{"formula": "monoclinic MnScNa2Se4", "sg": "P2/m", "xc": "r2SCAN", "average distance d_avg from Na to the 6 nearest atoms [angstrom]": 2.975}
{"formula": "CsNa4H5", "sg": "C2/m", "xc": "r2SCAN", "average distance d_avg from Na to the 6 nearest atoms [angstrom]": 2.491}